DFT results

compound  space group  functional  atomic volume [Å³ per atom]
Cd2Zn4S2TeSe3  Cm  PBEsol  24.0